Relaxed structures from a DFT study of interstitial N at the Si core of the Lomer edge dislocation in SiC (F-43m)

They can include metastable forms and reference structures, such as a clean host or a free molecule. Learned potentials proposed many of the starting structures, and made any amorphous part.

The host after the guest has left (280 C and 280 Si atoms), relaxed in r2SCAN:
560
Lattice="15.3561 -15.482 -1.5404 15.3562 15.482 1.5401 0 0 12.3218" pbc="T T T"
Si 15.286 -13.82 -0.002
C 13.893 -12.653 -0.001
C 16.915 -12.721 -0.003
Si 15.733 -9.395 -0.001
Si 18.802 -9.432 -0.002
Si 12.728 -9.318 -0.001
Si 9.724 -9.206 -0.002
C 14.267 -8.264 0
C 17.298 -8.3 -0.001
C 20.405 -8.336 -0.002
C 8.185 -8.191 -0.003
C 11.264 -8.205 -0.001
Si 9.734 -5.152 -0.002
Si 6.671 -5.135 -0.003
Si 12.744 -5.078 0
Si 15.747 -5.006 0
Si 18.826 -4.952 -0.001
Si 21.968 -4.884 -0.001
Si 25.121 -4.887 0
C 8.211 -4.145 -0.005
C 11.21 -4.059 -0.001
C 5.201 -4.029 0
C 14.191 -3.933 0.001
C 17.228 -3.871 0
C 20.346 -3.796 -0.001
C 26.748 -3.798 -0.001
C 23.546 -3.699 -0.001
Si 7.126 -0.943 -0.002
Si 12.281 -0.851 0.022
Si 4.179 -0.667 -0.008
Si 1.118 -0.582 -0.003
Si 15.274 -0.619 0.004
Si 18.368 -0.527 0.001
Si 28.727 -0.519 -0.001
Si 21.556 -0.37 -0.001
Si 25.535 -0.368 -0.001
C 15.053 -14.909 1.539
Si 14.058 -11.564 1.539
Si 17.093 -11.628 1.538
C 15.643 -10.485 1.54
C 18.72 -10.543 1.542
C 12.666 -10.372 1.539
Si 8.189 -7.176 1.536
Si 11.269 -7.184 1.539
Si 14.285 -7.198 1.541
Si 17.321 -7.195 1.542
Si 20.423 -7.196 1.542
Si 23.537 -7.213 1.54
C 6.651 -6.159 1.533
C 9.735 -6.17 1.536
C 12.778 -6.121 1.541
C 15.791 -6.091 1.543
C 18.863 -6.074 1.541
C 21.986 -6.039 1.54
Si 8.244 -3.099 1.502
Si 5.293 -2.97 1.528
Si 11.146 -3.014 1.54
Si 17.121 -2.774 1.543
Si 20.268 -2.673 1.54
Si 26.831 -2.672 1.54
Si 23.548 -2.543 1.54
C 6.827 -1.977 1.517
C 9.668 -1.953 1.485
C 3.944 -1.743 1.535
C 15.502 -1.698 1.547
C 18.579 -1.622 1.542
C 28.526 -1.616 1.539
C 21.781 -1.485 1.54
C 25.316 -1.485 1.539
Si 6.043 1.491 1.523
Si 2.984 1.609 1.538
Si 13.42 1.551 1.546
Si 16.451 1.649 1.544
Si 19.452 1.754 1.541
Si 27.636 1.756 1.539
Si 22.256 2.083 1.539
Si 24.829 2.084 1.539
C 7.702 2.566 1.509
C 11.765 2.597 1.538
C 4.638 2.686 1.536
C 14.816 2.735 1.544
C 17.835 2.825 1.541
C 20.706 3.048 1.539
C 26.378 3.048 1.539
C 23.542 3.321 1.539
Si 9.728 5.928 1.54
Si 6.58 5.974 1.54
Si 12.894 6.021 1.541
Si 15.985 6.081 1.541
Si 18.997 6.167 1.539
Si 22.002 6.278 1.538
C 8.171 7.106 1.539
C 11.287 7.109 1.54
C 14.412 7.165 1.54
C 17.456 7.219 1.54
C 20.464 7.282 1.538
Si 19.015 10.429 1.539
Si 12.91 10.526 1.54
Si 16.005 10.494 1.54
C 14.517 11.618 1.54
C 17.575 11.582 1.538
Si 14.098 -2.875 1.557
C 12.537 -1.842 1.585
C 8.823 1.74 1.654
Si 10.456 1.338 1.765
C 8.21 -4.131 3.048
Si 15.301 -13.822 3.079
C 13.905 -12.653 3.079
C 16.951 -12.723 3.078
Si 15.736 -9.396 3.081
Si 18.809 -9.433 3.083
Si 12.729 -9.318 3.08
Si 9.724 -9.205 3.079
C 14.269 -8.264 3.081
C 17.301 -8.301 3.083
C 20.41 -8.335 3.087
C 8.185 -8.19 3.077
C 11.264 -8.205 3.079
Si 9.727 -5.15 3.073
Si 6.67 -5.129 3.063
Si 12.742 -5.077 3.081
Si 15.749 -5.008 3.089
Si 18.826 -4.952 3.083
Si 21.969 -4.884 3.08
Si 25.122 -4.888 3.08
C 11.203 -4.06 3.079
C 5.199 -4.027 3.065
C 14.193 -3.939 3.099
C 17.228 -3.871 3.085
C 20.347 -3.796 3.081
C 26.748 -3.799 3.08
C 23.547 -3.699 3.08
Si 7.075 -0.974 3.07
Si 9.399 -1.026 3.073
Si 12.314 -0.765 3.131
Si 4.171 -0.664 3.078
Si 1.115 -0.583 3.08
Si 15.299 -0.607 3.087
Si 18.378 -0.525 3.083
Si 28.726 -0.519 3.08
Si 21.559 -0.369 3.08
Si 25.536 -0.368 3.08
C 5.871 0.402 3.067
C 2.778 0.518 3.077
C 13.651 0.474 3.091
C 16.701 0.561 3.084
C 19.778 0.667 3.081
C 27.319 0.669 3.079
C 22.728 1.066 3.08
C 24.362 1.066 3.079
Si 8.066 3.631 3.097
Si 11.475 3.725 3.083
Si 4.848 3.781 3.083
Si 14.621 3.833 3.081
Si 17.666 3.914 3.081
Si 20.611 4.1 3.079
Si 26.47 4.1 3.079
Si 23.541 4.287 3.079
C 9.748 4.744 3.06
C 6.524 4.838 3.095
C 12.969 4.903 3.081
C 16.072 4.988 3.082
C 19.058 5.11 3.08
C 22.013 5.271 3.079
C 25.068 5.271 3.079
Si 11.291 8.264 3.079
Si 14.406 8.281 3.08
Si 17.451 8.292 3.079
Si 20.468 8.308 3.077
C 9.741 9.437 3.08
C 12.862 9.396 3.08
C 15.945 9.398 3.079
C 18.963 9.376 3.077
Si 14.636 12.72 3.08
Si 17.701 12.668 3.078
C 16.268 13.812 3.079
C 10.701 0.238 3.201
C 15.059 -14.908 4.619
Si 14.064 -11.565 4.619
Si 17.111 -11.63 4.618
C 18.745 -10.555 4.619
C 15.654 -10.489 4.619
C 12.67 -10.374 4.62
Si 8.186 -7.175 4.615
Si 11.266 -7.183 4.618
Si 14.285 -7.199 4.621
Si 17.323 -7.195 4.624
Si 20.425 -7.195 4.623
Si 23.541 -7.214 4.619
C 6.648 -6.154 4.606
C 9.73 -6.168 4.614
C 12.776 -6.122 4.621
C 15.792 -6.093 4.628
C 18.864 -6.072 4.624
C 21.988 -6.039 4.62
Si 8.197 -3.153 4.607
Si 5.265 -2.99 4.61
Si 11.141 -3.029 4.626
Si 14.077 -2.857 4.642
Si 17.114 -2.77 4.625
Si 20.266 -2.672 4.622
Si 26.83 -2.673 4.62
Si 23.548 -2.542 4.62
C 9.625 -2.051 4.615
C 6.787 -2.013 4.6
C 3.929 -1.748 4.616
C 15.491 -1.691 4.629
C 18.575 -1.62 4.623
C 28.524 -1.617 4.62
C 21.78 -1.485 4.621
C 25.316 -1.485 4.62
Si 10.209 1.396 4.623
Si 6.214 1.458 4.612
Si 3.029 1.602 4.617
Si 13.36 1.571 4.623
Si 16.435 1.651 4.623
Si 19.447 1.754 4.621
Si 27.642 1.756 4.619
Si 22.255 2.083 4.619
Si 24.83 2.084 4.62
C 8.117 2.418 4.599
C 11.619 2.642 4.627
C 4.75 2.666 4.616
C 14.778 2.746 4.625
C 17.824 2.827 4.622
C 20.703 3.048 4.62
C 26.382 3.047 4.62
C 23.542 3.321 4.619
Si 9.739 5.925 4.614
Si 6.586 5.971 4.629
Si 12.901 6.026 4.623
Si 15.988 6.082 4.622
Si 18.998 6.167 4.619
Si 22.003 6.278 4.618
C 8.178 7.104 4.618
C 11.292 7.109 4.617
C 14.416 7.168 4.622
C 17.458 7.22 4.62
C 20.465 7.283 4.617
Si 19.013 10.43 4.613
Si 12.91 10.525 4.62
Si 16.003 10.492 4.62
C 14.516 11.617 4.62
C 17.572 11.581 4.618
C 12.5 -1.812 4.661
C 8.188 -4.162 6.149
Si 8.162 3.573 6.149
Si 15.305 -13.821 6.159
C 13.908 -12.653 6.16
C 16.957 -12.723 6.158
Si 15.74 -9.398 6.159
Si 18.817 -9.439 6.158
Si 12.729 -9.318 6.159
Si 9.722 -9.204 6.159
C 14.27 -8.267 6.16
C 17.307 -8.306 6.16
C 20.42 -8.346 6.157
C 8.183 -8.188 6.157
C 11.263 -8.204 6.159
Si 9.722 -5.156 6.157
Si 6.652 -5.146 6.154
Si 12.739 -5.081 6.163
Si 15.741 -5.002 6.168
Si 18.822 -4.949 6.162
Si 21.969 -4.883 6.16
Si 25.121 -4.888 6.161
C 11.203 -4.07 6.162
C 5.184 -4.039 6.153
C 14.18 -3.929 6.176
C 17.221 -3.867 6.165
C 20.344 -3.795 6.161
C 26.747 -3.799 6.161
C 23.546 -3.699 6.161
Si 7.045 -1.017 6.152
Si 9.349 -1.041 6.151
Si 4.175 -0.668 6.156
Si 12.219 -0.702 6.177
Si 1.119 -0.583 6.159
Si 15.265 -0.598 6.165
Si 18.364 -0.523 6.162
Si 28.727 -0.519 6.16
Si 21.555 -0.369 6.161
Si 25.535 -0.368 6.16
C 5.889 0.39 6.151
C 10.496 0.366 6.18
C 2.789 0.518 6.158
C 13.589 0.499 6.169
C 16.674 0.567 6.165
C 19.766 0.669 6.162
C 27.321 0.67 6.16
C 22.725 1.067 6.16
C 24.361 1.066 6.16
Si 4.889 3.769 6.157
Si 11.467 3.751 6.167
Si 14.612 3.84 6.166
Si 17.662 3.917 6.163
Si 20.609 4.101 6.16
Si 26.472 4.1 6.16
Si 23.54 4.287 6.159
C 6.577 4.794 6.157
C 9.769 4.767 6.156
C 12.97 4.909 6.166
C 16.069 4.988 6.164
C 19.056 5.111 6.161
C 22.012 5.272 6.159
C 25.069 5.271 6.159
Si 11.292 8.263 6.161
Si 14.405 8.279 6.164
Si 17.45 8.291 6.159
Si 20.467 8.31 6.154
C 9.742 9.437 6.161
C 12.861 9.395 6.161
C 15.943 9.396 6.162
C 18.961 9.377 6.154
Si 14.632 12.719 6.161
Si 17.692 12.665 6.159
C 16.262 13.811 6.16
C 15.059 -14.908 7.699
Si 14.063 -11.565 7.7
Si 17.108 -11.63 7.698
C 18.742 -10.554 7.697
C 15.652 -10.489 7.7
C 12.668 -10.373 7.7
Si 8.184 -7.176 7.699
Si 11.265 -7.185 7.699
Si 14.285 -7.202 7.7
Si 17.323 -7.196 7.699
Si 20.424 -7.195 7.694
Si 23.54 -7.214 7.699
C 6.645 -6.156 7.702
C 9.728 -6.17 7.699
C 12.778 -6.127 7.7
C 15.792 -6.095 7.701
C 18.863 -6.073 7.698
C 21.987 -6.039 7.699
Si 8.189 -3.163 7.694
Si 5.258 -2.998 7.697
Si 11.13 -3.028 7.698
Si 14.052 -2.839 7.709
Si 17.103 -2.766 7.703
Si 20.261 -2.671 7.701
Si 26.83 -2.672 7.701
Si 23.546 -2.542 7.701
C 9.614 -2.055 7.681
C 6.777 -2.029 7.695
C 12.454 -1.775 7.716
C 3.928 -1.749 7.697
C 15.471 -1.682 7.706
C 18.565 -1.618 7.703
C 28.524 -1.616 7.7
C 21.775 -1.484 7.701
C 25.315 -1.485 7.7
Si 6.223 1.447 7.691
Si 10.145 1.426 7.707
Si 3.037 1.601 7.697
Si 13.33 1.582 7.709
Si 16.421 1.654 7.705
Si 19.44 1.755 7.702
Si 27.643 1.756 7.7
Si 22.252 2.084 7.7
Si 24.829 2.084 7.7
C 8.158 2.413 7.693
C 11.593 2.643 7.709
C 4.764 2.663 7.695
C 14.763 2.746 7.707
C 17.816 2.826 7.703
C 20.699 3.048 7.7
C 26.381 3.047 7.7
C 23.54 3.321 7.7
Si 9.743 5.932 7.7
Si 6.604 5.954 7.693
Si 12.894 6.017 7.712
Si 15.984 6.08 7.706
Si 18.997 6.169 7.7
Si 22 6.279 7.699
C 8.181 7.104 7.699
C 11.293 7.112 7.704
C 14.411 7.162 7.708
C 17.455 7.22 7.702
C 20.464 7.287 7.698
Si 19.003 10.423 7.697
Si 12.908 10.524 7.702
Si 15.999 10.491 7.701
C 14.513 11.616 7.701
C 17.566 11.579 7.699
Si 15.3 -13.822 9.24
C 13.904 -12.653 9.24
C 16.948 -12.723 9.239
Si 15.735 -9.396 9.239
Si 18.806 -9.433 9.234
Si 12.728 -9.318 9.24
Si 9.722 -9.205 9.239
C 14.268 -8.266 9.24
C 17.3 -8.302 9.238
C 20.407 -8.334 9.23
C 8.183 -8.189 9.239
C 11.263 -8.205 9.24
Si 9.725 -5.155 9.24
Si 6.663 -5.137 9.246
Si 12.741 -5.084 9.238
Si 15.743 -5.005 9.238
Si 18.823 -4.951 9.239
Si 21.967 -4.884 9.24
Si 25.12 -4.888 9.241
C 11.206 -4.073 9.233
C 5.195 -4.031 9.248
C 14.184 -3.934 9.236
C 17.222 -3.869 9.241
C 20.343 -3.795 9.24
C 26.747 -3.798 9.241
C 23.545 -3.699 9.241
Si 7.054 -1.012 9.234
Si 9.353 -1.05 9.215
Si 4.177 -0.666 9.235
Si 1.12 -0.582 9.239
Si 15.257 -0.597 9.247
Si 18.36 -0.522 9.243
Si 28.728 -0.519 9.24
Si 21.553 -0.368 9.241
Si 25.534 -0.368 9.24
C 5.891 0.392 9.233
C 10.469 0.376 9.243
C 2.79 0.519 9.238
C 13.577 0.497 9.249
C 16.666 0.567 9.245
C 19.762 0.67 9.242
C 27.321 0.67 9.24
C 22.723 1.067 9.24
C 24.359 1.066 9.24
Si 8.144 3.596 9.222
Si 4.883 3.772 9.233
Si 17.655 3.915 9.244
Si 20.606 4.101 9.24
Si 26.471 4.1 9.24
Si 23.538 4.287 9.24
C 6.567 4.802 9.23
C 9.757 4.765 9.245
C 16.058 4.982 9.247
C 19.051 5.11 9.241
C 22.009 5.272 9.239
C 25.067 5.271 9.239
Si 11.29 8.263 9.245
Si 14.403 8.279 9.246
Si 17.449 8.292 9.243
Si 20.464 8.309 9.241
C 9.741 9.437 9.242
C 12.86 9.395 9.244
C 15.942 9.396 9.243
C 18.96 9.378 9.242
Si 14.632 12.72 9.241
Si 17.691 12.665 9.239
C 16.262 13.811 9.24
C 8.201 -4.144 9.251
Si 12.204 -0.697 9.257
Si 11.434 3.715 9.265
Si 14.598 3.831 9.253
C 12.948 4.886 9.262
C 15.055 -14.909 10.78
Si 14.056 -11.564 10.78
Si 17.091 -11.629 10.779
C 15.642 -10.485 10.78
C 18.717 -10.542 10.775
C 12.665 -10.373 10.78
Si 8.188 -7.176 10.78
Si 11.268 -7.185 10.78
Si 14.284 -7.199 10.781
Si 17.32 -7.195 10.779
Si 20.422 -7.196 10.777
Si 23.535 -7.213 10.78
C 6.649 -6.159 10.782
C 9.734 -6.17 10.78
C 12.778 -6.122 10.781
C 15.79 -6.091 10.78
C 18.862 -6.074 10.779
C 21.984 -6.039 10.78
Si 8.234 -3.119 10.796
Si 5.287 -2.978 10.789
Si 11.147 -3.033 10.768
Si 14.082 -2.864 10.773
Si 17.113 -2.771 10.782
Si 20.264 -2.672 10.781
Si 26.831 -2.672 10.781
Si 23.547 -2.543 10.781
C 6.818 -1.991 10.801
C 9.666 -2.007 10.772
C 12.509 -1.825 10.761
C 3.941 -1.746 10.777
C 15.488 -1.692 10.781
C 18.571 -1.62 10.782
C 28.526 -1.616 10.78
C 21.777 -1.485 10.781
C 25.316 -1.485 10.781
Si 9.925 1.402 10.792
Si 6.2 1.465 10.769
Si 3.027 1.602 10.778
Si 13.299 1.553 10.799
Si 16.412 1.649 10.787
Si 19.437 1.754 10.782
Si 27.64 1.756 10.78
Si 22.25 2.084 10.78
Si 24.827 2.084 10.78
C 8.08 2.445 10.765
C 11.518 2.561 10.829
C 4.742 2.67 10.775
C 14.737 2.73 10.794
C 17.808 2.824 10.784
C 20.696 3.047 10.781
C 26.379 3.047 10.78
C 23.538 3.321 10.78
Si 9.734 5.925 10.787
Si 6.581 5.977 10.763
Si 12.892 6.018 10.792
Si 15.982 6.08 10.785
Si 18.995 6.167 10.782
Si 22 6.279 10.78
C 8.174 7.104 10.781
C 11.286 7.108 10.788
C 14.409 7.164 10.786
C 17.454 7.22 10.783
C 20.462 7.284 10.781
Si 19.01 10.428 10.784
Si 12.909 10.525 10.783
Si 16.002 10.492 10.782
C 14.515 11.617 10.781
C 17.57 11.581 10.78
Si 9.636 -0.774 12.231
C 5.885 0.406 12.312
C 2.785 0.518 12.319
C 13.572 0.463 12.331
C 16.673 0.561 12.325
C 19.767 0.668 12.322
C 27.319 0.669 12.32
C 22.724 1.066 12.32
C 24.36 1.066 12.32
Si 8.042 3.655 12.273
Si 11.452 3.702 12.335
Si 4.841 3.781 12.311
Si 14.608 3.83 12.329
Si 17.66 3.914 12.324
Si 20.608 4.1 12.321
Si 26.469 4.1 12.32
Si 23.539 4.287 12.32
C 9.734 4.742 12.339
C 6.514 4.843 12.299
C 12.951 4.891 12.328
C 16.063 4.985 12.323
C 19.053 5.109 12.321
C 22.01 5.271 12.32
C 25.067 5.271 12.32
Si 11.289 8.264 12.324
Si 14.404 8.281 12.324
Si 17.45 8.292 12.323
Si 20.467 8.308 12.321
C 9.739 9.437 12.322
C 12.86 9.396 12.323
C 15.944 9.398 12.322
C 18.962 9.377 12.323
Si 14.635 12.72 12.321
Si 17.699 12.667 12.319
C 16.268 13.812 12.32
